compound; space group; system; theory; mean distance to the nearest neighbour [Å]; distance between the film's outermost nuclei [Å]; shortest distance between two atoms [Å]
Pb4S2SeTe; C2/m; (100) face, 7.0 Å slab; DFT (r2SCAN); 2.769; 6.422; 2.535